Computed values

zincblende cadmium selenide (F-43m, cubic), (1 1 0) surface, d_slab = 8.8 Å by LAK (remark: doubtful: it includes the strain energy of another functional's geometry) → surface energy σ 0.40 J m-2
W2MoGe2Si4 (Imm2, orthorhombic), neutral point defect Vac_Si (next to 4 Ge, 1 Mo, 1 Si and 4 W), 27-atom simulation cell, with respect to the elemental phases by DFT-PBE → defect formation enthalpy ΔHf 2.07 eV
Ge2AsP (Cm) by PBE+D3 → theoretical band gap 0.35 eV
zincblende gallium arsenide, point defect Si_As, 1/16 substitution by DFT-PBE (remark: doubtful) → substitution energy E_sub 1.23 eV
antimony sulfide (P-3m1, trigonal), ultrathin sheet, 2-layer by DFT (LDA) → cleavage energy 0.28 J m-2
MgCdSTe (R3m, rhombohedral), (11-20) surface, d_slab = 4.3 Å by DFT (LDA) → electron affinity (EA) 3.40 eV
MoAlSi (P3212) by DFT-PBEsol → electronic DOS in a window of about ±0.2 eV centered on the Fermi energy 0.514 states/eV per atom
Al3GaAs2Sb2 (Pm, monoclinic) by SCAN (remark: doubtful: it includes the strain energy of another functional's geometry) → formation energy referenced to the R3m phases of Ga2AsSb and Al2AsSb 2.957 meV/atom
L10 AuCu (P4/mmm, tetragonal), (1 1 0) surface, d_slab = 12.1 Å by DFT-PBEsol → electron work function 5.01 eV
SrAu2 (P6/mmm, hexagonal), (11-20) surface, d_slab = 7.2 Å by r2SCAN+rVV10 (remark: doubtful: it includes the strain energy of another functional's geometry) → surface energy σ 0.98 J m-2
Zr2CN (P4/mmm, tetragonal), point defect Sc_Zr (next to 2 C and 4 N), 1/16 substitution by PET-MAD-S 1.6 (machine-learned potential) → substitution energy E_sub -0.25 eV
GaAl2As3 (P3m1, trigonal), (11-20) surface, d_slab = 8.0 Å by DFT (LDA) → theoretical band gap 1.05 eV
ZrCd2 (I4/mmm, tetragonal), (1 1 0) surface, d_slab = 8.8 Å by DFT-PBEsol → electron work function 3.95 eV
molybdenum (Im-3m, cubic), point defect Ru_Mo, 1/32 substitution by DFT-PBEsol (remark: doubtful: it includes the strain energy of another functional's geometry) → substitution energy E_sub 0.62 eV
hafnium titanate (Pc, monoclinic), (0 1 0) surface, d_slab = 4.9 Å by DFT (LDA) → ionisation energy 8.09 eV
Si5C3 (P-43m, cubic), point defect Mn_Si (next to 4 Si), 1/20 substitution by DFT-r2SCAN → a-axis length 4.636 angstrom, ⟨dNN⟩ (dopant site, 4-fold coordination) 2.228 angstrom, change in average atomic volume -0.546 %
GeSi3O8 (Cmmm, orthorhombic), neutral point defect Vac_O (site 2 of 3), 24-atom host supercell by DFT-r2SCAN → theoretical width of the largest electronic gap close to EF 3.588 eV, theoretical energy gap between occupied and unoccupied states 3.588 eV
WGeSi (Cmmm, orthorhombic) by DFT-PBEsol (remark: doubtful: it includes the strain energy of another functional's geometry) → enthalpy of formation -0.21 eV/atom
Ni2Si (Pnma) by DFT-r2SCAN → electronic DOS in a window of about ±0.4 eV centered on the Fermi energy 0.405 states/eV per atom
Fe3Ni (Fm-3m) by DFT-PBEsol → volume per atom 11.1 Å³/atom
BaMg2Sb2 (P-3m1, trigonal), (10-11) surface, d_slab = 14.9 Å by PET-OMat-S (machine-learned potential) → surface energy σ 0.57 J m-2
Ta6Mo (C2/m, monoclinic), (0 0 1) surface, d_slab = 14.5 Å by DFT-PBEsol → electronic DOS in a window of about ±0.2 eV centered on the Fermi energy 1.086 states/eV per atom
CsRbSnI6 (F-43m, cubic) by PET-OMat-S (machine-learned potential) → volume per atom 47.7 Å³/atom
white tin (tin), (1 0 0) surface, d_slab = 11.6 Å by PBE+SOC → electron work function 3.93 eV; vs experiment: work function 4.4 eV ((100) face)
MgScB4 (Immm, orthorhombic) by DFT-PBE → volume per atom 9.9 Å³/atom
germanium antimonide (Fm-3m, cubic), (0 0 1) surface, d_slab = 8.6 Å by DFT (LDA) → surface energy σ 0.49 J m-2
VWMoSi6 (Fmm2, orthorhombic), (1 0 0) surface, d_slab = 4.5 Å by DFT-PBE → electronic DOS in a window of about ±0.2 eV centered on the Fermi energy 0.725 states/eV per atom
NiSi, (100) film, about 8 Å thick by DFT-PBE → electron work function 4.84 eV
scandium phosphide (P6_3/mmc, hexagonal), (11-20) surface, d_slab = 5.5 Å by DFT-PBE → electronic DOS in a window of about ±0.2 eV centered on the Fermi energy 0.362 states/eV per atom
cubic indium phosphide (F-43m, cubic), point defect Sn_In, Sn doping level: 6.25% by DFT-PBE → theoretical width of the largest electronic gap close to EF 0.301 eV, theoretical energy gap between occupied and unoccupied states 0.000 eV; vs experiment: undoped InP (zincblende, F-43m): band gap 1.34 eV (298 K, direct)
β-silicon nitride, (0001) surface, d_slab = 7.3 Å by DFT (LDA) → theoretical lowest direct bandgap 1.804 eV; vs experiment: bulk Si3N4 (c (cubic), Fd-3m): band gap 4.8 eV
HfZrS2Te2, sheet by DFT-PBE → electron work function 4.92 eV